DFT results

Q: What does r2SCAN give for the (11-20) surface of InAlYN3 [P3m1, #156] (4.8 Å thin film)?
A: The specific surface energy is 2.10 J/m².

Task: estimate the PBE result for the (100) surface of FeNiB2 [Pmn21] (6.1 Å film) (remark: doubtful).
Answer: specific surface energy 2.98 J/m²

Task: estimate the PW91 result for the (110) surface of NiRu [P4/mmm, #123] (12.8 Å thin film) (remark: doubtful: it includes the strain energy of another functional's geometry).
Answer: specific surface energy 2.49 J/m²

Q: What does r2SCAN+D3(BJ)-ATM give for the (001) surface of B20 ruthenium monosilicide (11.8 Å thin film)?
A: The specific surface energy is 2.55 J/m².

Q: What does r2SCAN give for the (100) surface of TaTiGe2Si2 [C2, #5] (6.4 Å thin film)?
A: The specific surface energy is 1.82 J/m².

Q: What does r2SCAN+D3(BJ)-ATM give for the (001) surface of ordered Hf0.5Ti0.5N [Pmmn, #59] (15.8 Å thin film)?
A: The specific surface energy is 2.78 J/m².

Task: estimate the SevenNet-0 (machine-learned potential) result for the (11-20) surface of NbVCN [P3m1, #156] (7.2 Å thin film).
Answer: specific surface energy 2.05 J/m²

Q: What does PET-OMat-S (machine-learned potential) give for the (010) surface of TiSi [Cmmm] (4.1 Å film)?
A: The specific surface energy is 1.03 J/m².

Q: What does PBEsol give for the (111) surface of fluorite-type Sn2Pt (14.9 Å thin film)?
A: The specific surface energy is 0.66 J/m².

Task: estimate the EAM (force field) result for the (311) surface of α-aluminum (8.5 Å thin film).
Answer: specific surface energy 1.01 J/m²
Experiment gives Al (Fm-3m) a mean surface energy of 1.1 J/m² (300 K, approximate).

Q: What does PBE give for the (111) surface of fluorite-type cobalt disilicide [Fm-3m, #225] (12.3 Å thin film) (remark: doubtful: it includes the strain energy of another functional's geometry)?
A: The specific surface energy is 1.49 J/m².

Task: estimate the CHGNet 0.3.0 (machine-learned potential) result for the (001) surface of scheelite-type HfSiO4 [I41/a] (10.5 Å film).
Answer: specific surface energy 0.68 J/m²

Task: estimate the LDA result for the (010) surface of copper germanium selenide (Cu2GeSe3) [Cc, #9] (17.9 Å thin film) (remark: doubtful: it includes the strain energy of another functional's geometry).
Answer: specific surface energy 0.56 J/m²

Q: What does PET-OMAD-S (machine-learned potential) give for the (100) surface of Pd2LaGe2 [I4/mmm, #139] (6.5 Å thin film)?
A: The specific surface energy is 1.11 J/m².

Q: What does r2SCAN give for the (110) surface of rock-salt lithium chloride [Fm-3m, #225] (10.7 Å thin film)?
A: The specific surface energy is 0.39 J/m².

Task: estimate the rigid-ion Morse (force field) result for the (110) surface of rock-salt BaO [Fm-3m] (11.7 Å film).
Answer: specific surface energy 1.00 J/m²

Q: What does PBEsol give for the (110) surface of tantalum pentoxide (Ta2O5) [Cmmm, #65] (11.1 Å thin film)?
A: The specific surface energy is 0.69 J/m².

Task: estimate the r2SCAN result for the (001) surface of C54 titanium disilicide (10.6 Å thin film).
Answer: specific surface energy 2.01 J/m²

Q: What does PBEsol give for the (100) surface of molybdenum diphosphide (MoP2) [C2/m, #12] (7.4 Å thin film)?
A: The specific surface energy is 1.74 J/m².

Task: estimate the PBEsol result for the (100) surface of baddeleyite-type titanium dioxide (9.4 Å thin film).
Answer: specific surface energy 1.21 J/m²
In the lab, TiO2 (rutile, P42/mnm) shows a mean surface energy of 2.2 J/m² (calorimetry).

Q: What does LDA give for the (11-20) surface of ferroelectric lithium niobate (10.4 Å thin film) (remark: doubtful: it includes the strain energy of another functional's geometry)?
A: The specific surface energy is 1.36 J/m².

Task: estimate the LDA result for the (010) surface of TiZrN [Cmmm, #65] (11.5 Å thin film) (remark: doubtful: it includes the strain energy of another functional's geometry).
Answer: specific surface energy 2.81 J/m²

Task: estimate the PBEsol result for the (11-20) surface of wurtzite magnesium selenide [P63mc, #186] (8.4 Å thin film).
Answer: specific surface energy 0.47 J/m²

Task: estimate the r2SCAN result for the (100) surface of WTiO5 [Pmn21, #31] (5.7 Å thin film).
Answer: specific surface energy 0.73 J/m²